Calculated properties

Task: estimate the DFT (PBEsol) result for a neutral V_P center (site 1 of 4) in rhombohedral ordered In₀.₆₂₅Ga₀.₃₇₅P₀.₅As₀.₅ in R3m (48-atom cell, chemical potentials of the pure elements).
Answer: formation energy 2.44 eV

Q: What does r2SCAN meta-GGA give for a neutral Oᵢ center in rhombohedral BiAg₂NaBr₆ in R3 (30-atom cell, chemical potentials of the pure elements)?
A: The formation energy is 0.61 eV.

Task: estimate the DFT (PBEsol) result for a neutral Ta-on-Zr antisite (site 1 of 2) in a sheet of Zr2TaSnSe8 (36-atom cell, from the pure elements).
Answer: formation energy 1.60 eV

Q: What does HSE06 hybrid DFT give for a neutral Fr vacancy in Fr2NbSeBr5 in I4mm (36-atom cell, from the pure elements) (remark: doubtful: it includes the strain energy of another functional's geometry)?
A: The formation energy is 5.06 eV.

Q: What does r2SCAN meta-GGA give for a neutral V_Ru center in tetragonal Sn₂Ru₂Mg in P4/mbm (30-atom cell, chemical potentials of the pure elements)?
A: The formation energy is 0.14 eV.

Q: What does r2SCAN meta-GGA give for a neutral V_Ge center (site 1 of 5) in tetragonal ordered Sn₀.₁Ge₀.₉ in I4̄m2 (30-atom host supercell, Ge-rich regime)?
A: The formation energy is 2.90 eV.

Task: estimate the SevenNet-l3i5 (machine-learned potential) result for a neutral V_O center (site 3 of 3) in monoclinic TlPO₃ in P2₁/c (40-atom cell, chemical potentials of the pure elements).
Answer: formation energy 3.59 eV

Task: estimate the DFT (PBEsol) result for a neutral Bᵢ center in tetragonal Pd₁₂Ti₃Y in P4/mmm (32-atom cell, chemical potentials of the pure elements).
Answer: formation energy 0.62 eV

Q: What does HSE06 hybrid DFT give for a neutral V_Rh center in tetragonal ordered MgHf₀.₅Zr₀.₅Rh₂ in P4/mmm (32-atom cell, chemical potentials of the pure elements) (remark: doubtful: it includes the strain energy of another functional's geometry)?
A: The formation energy is 3.15 eV.

Task: estimate the r2SCAN meta-GGA result for a neutral V_Zn center (next to 1 Se and 3 Te) in trigonal Zn₂HgSe₂Te in P3m1 (24-atom cell, chemical potentials of the pure elements).
Answer: formation energy 2.56 eV

Task: estimate the HSE06 hybrid DFT result for a neutral As interstitial in CaMg2PAs in P3m1 (30-atom cell, from the pure elements) (remark: doubtful: it includes the strain energy of another functional's geometry).
Answer: formation energy 3.04 eV

Q: What does r2SCAN meta-GGA give for a neutral Rb_Cs center in tetragonal ordered Cs₀.₅Rb₀.₅H in P4/mmm (32-atom cell, chemical potentials of the pure elements)?
A: The formation energy is 0.06 eV.

Task: estimate the SevenNet-0 (machine-learned potential) result for a neutral P_Ga center (site 3 of 6) in monoclinic Ga₆InP₃Sb₄ in Cm (42-atom cell, chemical potentials of the pure elements).
Answer: formation energy 1.00 eV

Task: estimate the PET-OMat-S (machine-learned potential) result for a neutral Bᵢ center in orthorhombic AlCo₂Zr₂ in Immm (30-atom cell, chemical potentials of the pure elements).
Answer: formation energy 0.01 eV

Task: estimate the PET-OMat-S (machine-learned potential) result for a neutral V_Nb center in monoclinic NbTiSi₄ in C2/m (36-atom cell, chemical potentials of the pure elements).
Answer: formation energy 2.39 eV

Q: What does HSE06 hybrid DFT give for a neutral Rh_Zn center in hexagonal Zn₃Rh₂La in P6/mmm (36-atom cell, chemical potentials of the pure elements) (remark: doubtful: it includes the strain energy of another functional's geometry)?
A: The formation energy is 0.30 eV.

Task: estimate the DFT (PBEsol) result for a neutral Rhᵢ center in tetragonal RhSrGe₂Si in I4mm (25-atom cell, chemical potentials of the pure elements).
Answer: formation energy 0.90 eV

Q: What does DFT-LDA give for a neutral V_In center (site 2 of 3) in orthorhombic ordered In₀.₃₇₅Ga₀.₅Al₀.₁₂₅As in Amm2 (32-atom cell, chemical potentials of the pure elements) (remark: doubtful: it includes the strain energy of another functional's geometry)?
A: The formation energy is 3.30 eV.

Task: estimate the SevenNet-0 (machine-learned potential) result for a neutral Inᵢ center in orthorhombic GaIn₆N₇ in Imm2 (28-atom cell, chemical potentials of the pure elements).
Answer: formation energy 4.13 eV

Q: What does HSE06 hybrid DFT give for a neutral V_N center (next to 3 Hf and 3 Y) in monoclinic Hf₂Y₂N₃ in C2/m (35-atom cell, chemical potentials of the pure elements) (remark: doubtful: it includes the strain energy of another functional's geometry)?
A: The formation energy is 4.27 eV.

Task: estimate the DFT (PBEsol) result for a neutral V_Zr center (site 1 of 5) in monoclinic Zr₅Hf₂C₃N₄ in Cm (42-atom cell, chemical potentials of the pure elements).
Answer: formation energy 8.47 eV

Task: estimate the mBEEF result for a neutral V_Se center (next to 4 Zn) in rhombohedral ordered Hg₀.₂₅Zn₀.₇₅S₀.₇₅Se₀.₂₅ in R3m (48-atom cell, chemical potentials of the pure elements) (remark: doubtful: it includes the strain energy of another functional's geometry).
Answer: formation energy 3.85 eV

Task: estimate the DFT-LDA result for a neutral Nᵢ center in monoclinic BiY₆Se₅ in C2/m (36-atom cell, chemical potentials of the pure elements) (remark: doubtful: it includes the strain energy of another functional's geometry).
Answer: formation energy -2.21 eV

Task: estimate the SevenNet-0 (machine-learned potential) result for a neutral In_Sc center in tetragonal InSc₂MgN in P4/mmm (30-atom cell, chemical potentials of the pure elements).
Answer: formation energy 2.67 eV